Calculated properties

Task: estimate the r2SCAN+rVV10 result for near-interface V_O for SiO₂ on the polar c-plane faces of 4H-SiC (0.4 Å into the amorphous SiO2 from interface 2, the C face, (000-1), of 4H-SiC against SiO2, total charge 0, reaction: Si-C + NH3 → Si-NH2 + H-C) (remark: one path at one site in one model; an end point may not be fully relaxed; not checked against measurements).
Answer: reaction energy ΔEr (EFS − EIS) -0.87 eV

Q: What does RPBE give for trivalent Ge center back-bonded to two Ge atoms and one O atom near the Ge(001)/HfO₂ interface (0.4 Å into the Ge from interface 2, the lower (001) face of Ge against HfO2, total charge 0, reaction: Ge-H + H2O → Ge-OH + H2) (remark: one path at one site in one model; an end point may not be fully relaxed; may include a change elsewhere in the stack; the path dips below its start; not checked against measurements)?
A: The reaction energy ΔEr (EFS − EIS) is -0.42 eV.

Task: estimate the HISS result for an O-vacancy defect near the La-doped HfO₂/SiO₂/Si(001) interfaces (1.8 Å into the amorphous HfO2 from interface 2, the first interface of SiO2 with HfO2, total charge 0, reaction: among the atoms of the O vacancy + H2, a step that breaks La-H, Hf-H and Hf-H and forms La-H, Hf-H and Hf-H) (remark: one path at one site in one model; not checked against measurements).
Answer: reaction energy ΔEr (EFS − EIS) 0.00 eV

Task: estimate the HSE06 result for a Ga dangling bond (backed by three N) near the interface of SiO2 on the polar faces of Al0.25Ga0.75N (0.6 Å into the Al0.25Ga0.75N from interface 1, the metal face, (0001), of Al0.25Ga0.75N against SiO2, total charge 0, reaction: Ga-H + H′2 → Ga-H′ + HH′) (remark: one path at one site in one model; not checked against measurements).
Answer: reaction energy ΔEr (EFS − EIS) 0.00 eV

Task: estimate the r²SCAN result for V_O near the interface of HfO₂/SiO₂ on Si₀.₇₅Ge₀.₂₅(001) pseudomorphically strained to Si (2.6 Å into the amorphous SiO2 from interface 1, the upper (001) face of Si0.75Ge0.25 against SiO2, total charge 0, reaction: among the atoms of Si-Si + HF, a step that breaks F-H and forms Hf-O, O-Hf, Si-H and Si-F) (remark: one path at one site in one model; the reactants have a lower arrangement; not checked against measurements).
Answer: reaction energy ΔEr (EFS − EIS) -3.76 eV